Simulation summary

Crystal & Symmetry & System & Theory & Remark & Highest Γ-point phonon frequency [cm⁻¹] \\
\hline
Co$_{5}$Mo & Cmmm & on the lattice of MoPd5 & PBEsol & doubtful; without LO-TO splitting & 111 \\